| crystal | case | functional | remark | surface stress along the 4.58 Å cell edge (tensile positive) [N/m] | surface stress σs perpendicular to the 4.58 Å cell vector (negative if compressive) [N/m] | unsigned shear surface stress along the cell's 4.58 Å side [N/m] |
|---|---|---|---|---|---|---|
| a free-standing (001) film of 7 cation layers cut from rutile (P42/mnm) TiO2 | bare | r²SCAN+rVV10 | not checked against measurements | 1.36 | 1.36 | 3.10 |